First-principles data

With r²SCAN+rVV10, against HSE06's band edges, we obtain for Al in an interstitial position in bismuth indium sulfide (BiIn₃S₄) (Cc) an energy separation between the deepest defect level and the nearest band edge of 0.21 eV.
Calculations on LiPr2(CN2)2F3 (C2/c) with r²SCAN+rVV10 (remark: 4f moments left out) yield a magnetic moment per atom of 0.00 μB/atom.